Simulation summary

GaN(10-10) passivated with one NH2 group on every outermost Ga and one H atom on every outermost N, band of the antisymmetric N-H stretch of hydrogen-bonded NH2 bonded to Ga (one mode per cell) at the reacting site after the step N-H* + SiMe3(NMe2) → N-SiMe3* + HNMe2, simulation cell of 1.0 nm² by rev-vdW-DF2 (remark: the product may have lower forms) => mean length of the stretching bonds 1.023 Å
*HCHO → *HCO + *H on CH2CHCHCH2*-precovered Ru(0001), 2.0 CH2CHCHCH2* nm⁻², A = 1.02 nm² by optB88-vdW//rev-vdW-DF2 (remark: the same calculation in rev-vdW-DF2 missed its lab check on clean surfaces' barriers; any barrier to entering the layer is left out) => energy of the transition state relative to the gas-phase reactant -1.17 eV
(101) surface of α-cristobalite SiO2 with 4.9 Q³ silanols per nm², reaction B-O-H* + TiCl4 → B-O-TiCl3* + HCl (next cycle's ligand exchange; following O-H* + BCl3 → O-BCl2* + HCl and then O-BCl2* + H2O → O-BCl(OH)* + HCl and then O-BCl(OH)* + H2O → O-B(OH)2* + HCl; the grafted B is bonded to one O of the surface), simulation cell of area 1.63 nm² by transition-state theory on RPBE//r2SCAN+rVV10 (remark: r2SCAN+rVV10 missed its lab check on barriers) => log10 of the rate of crossing the barrier in s⁻¹ (from the gas at 1 Torr, per free site, 100 °C) -16.7, log10 of the rate of crossing the barrier in s⁻¹ (from the gas at 1 Torr, per free site, 200 °C) -13.0, log10 of the rate of crossing the barrier in s⁻¹ (from the gas at 1 Torr, per free site, 300 °C) -10.6, log10 of the rate of crossing the barrier in s⁻¹ (from the gas at 1 Torr, per free site, 400 °C) -8.9
interstitial F in the Mo(100) subsurface, 1.3 F atoms/nm², lowest-energy site within 2.15 Å below the surface by rev-vdW-DF2 => vibrational frequency of F in the fixed host (lowest of three modes) 139 cm⁻¹, vibrational frequency of F in the fixed host (middle of three modes) 155 cm⁻¹, vibrational frequency of F in the fixed host (highest of three modes) 425 cm⁻¹
amorphous indium-zinc oxide (1:5 In:Zn), O atom (of a hydroxyl; neighbours Zn at 2.02 Å (which has 4 O), Zn at 2.04 Å (4 O), Zn at 2.20 Å (5 O); H at 0.972 Å; 0.97 Å from the defect) at interstitial H (charge +1; as a hydroxyl; nearest metals Zn at 2.4 Å, Zn at 2.4 Å, Zn at 2.6 Å, Zn at 2.7 Å and Zn at 2.7 Å), broadening = 1 eV, energy calibrated to expt. ZnO peak by r2SCAN with half a core hole (remark: not checked against measurements; a learned potential made the glass) => peak cross-section of the O K-edge absorption (the only peak) 1.53 Mb
amorphous indium-zinc oxide (1:1 In:Zn), O atom (bonded to 2 In and 2 Zn; 3.12 Å from the defect) at an O vacancy holding one H (charge -1; as H on metal; the missing O was bonded to 1 In and 2 Zn; nearest metals Zn at 1.7 Å, In at 1.9 Å, Zn at 2.0 Å, Zn at 3.1 Å and Zn at 3.4 Å) by r²SCAN (remark: not checked against measurements; a learned potential made the glass; it may ionize in a larger cell; metals trap two of the electrons, and in HSE06 such forms are almost never as stable as charge +1; without the cell's charged background, about 0.2 eV higher per unit of positive charge; with the core hole its sign may differ) => initial-state O 1s binding-energy shift (relative to its element's mean in the defect-free film) 0.24 eV, initial-state O 1s binding-energy shift (relative to the same atom without the defect) 0.02 eV
4H-SiC (space group P63mc, hexagonal), O–P defect pair (O(i)–P(Si)), 4H polytype, charge -1, Cs symmetry, local vibrational mode: the highest of 5, mostly of atoms other than the defect's O and P, in a phonon gap by RPBE at r2SCAN's lattice (remark: its lab check passed, but had no case like this) => harmonic wavenumber 702 cm-1
amorphous indium-zinc oxide (1:2 In:Zn), Zn atom (bonded to 4 O; 3.12 Å from the defect) at interstitial H (charge -1; as H on metal; nearest metals Zn at 1.6 Å, In at 1.8 Å, Zn at 2.4 Å, Zn at 2.9 Å and Zn at 3.1 Å) by r²SCAN (remark: such values missed their lab check; a learned potential made the glass; usually not the lowest form at this charge; the sign means little, as η is near 1) => quadrupole coupling C_Q of ⁶⁷Zn 19.4 MHz, field-gradient asymmetry η 0.90